Computed values

| Compound | Case | Theory | Remark | Hf 4f7/2 BE (vs. E$_{vac}$ of the adsorbate-free surface, one-point calibration to experiment) [eV] |
|---|---|---|---|---|
| hydroxylated monoclinic HfO$_{2}$ (-111) facet with 2.3 terminal OH and 2.3 μ-OH groups per nm² | surface Hf atom (bonded to 6 O, and to N of the adsorbate; 1.8 Å below the adsorbate-free surface's top heavy atom) beside the adsorbed product of the step O-Hf(NEtMe)3* → O-HfH(NEtMe)2* + MeN=CHMe (earlier: Hf(NEtMe)4 binds at O-H and loses NEtMe as HNEtMe), surface coverage 0.76 nm⁻² | HSE06 ΔSCF on r2SCAN+rVV10 geometries | its lab check passed, but had no case like this; its calibration, in a metal, may not carry over; the product may have lower forms; less sure for a transition metal in a compound | 21.37 |